Computed values

r2SCAN + transition-state theory with r2SCAN vibrations predicts that tetragonal Os$_{2}$Al$_{3}$ (I4/mmm, tetragonal) (0.2 at.% excess Os) (remark: this method missed its lab check on diffusion in compounds; a lower path may exist; uses lower magnetic states in which it wasn't relaxed) has an activation energy for net-transport (non-tracer) diffusion of Os along the c axis at 300 °C of 4.65 eV, a log₁₀ of the c-axis Os diffusivity for net mass transport (not the tracer diffusivity) in cm²/s at 100 °C of -64.8, a log₁₀ of the c-axis Os diffusivity for net mass transport (not the tracer diffusivity) in cm²/s at 300 °C of -42.9, a log₁₀ of the c-axis Os diffusivity for net mass transport (not the tracer diffusivity) in cm²/s at 400 °C of -36.8, an Arrhenius pre-exponential term for net Os transport diffusivity along [001], not tracer diffusivity of 0.01 cm²/s and an activation volume ΔV* of the net-transport diffusion coefficient of Os along c (not the tracer coefficient) of 1.07 atomic volumes.